Simulation summary

* Si₂₇C₁₈O₄₅H₅₄ model of organosilicate glass (SiCOH) with a methyl-to-silicon ratio of 2:3, one Cl2 molecule, at the top of the barrier in one periodic cell's bottleneck, closest contact 2.61 Å between Cl of the gas and H of the glass, opening centred 1.81 Å from the nearest atom of the undisturbed structure: r²SCAN+rVV10 (remark: the glass is a bond-switching model; for the intact gas, which may also react with the glass; a lower path may be missing; the top is approximate, as no saddle converged) net molecular charge (Bader) 0.01 e, length of the intramolecular bond (r_intra) 1.973 Å, maximum displacement magnitude among the glass matrix atoms 2.14 Å, distortion energy of the glass matrix 0.75 eV
* bare (0001)-oriented β-Si₃N₄ surface, band of the antisymmetric deformation of CH3 bonded to N (the lower in wavenumber of 2 such; one mode per cell) at the reacting site after the step Hf(NEtMe)4 → Hf(NEtMe)3* + NEtMe*, in-plane cell area of 1.5 nm²: r²SCAN+rVV10 (remark: the product may have lower forms) fraction of the band's vibrational character from the assigned motion 67 %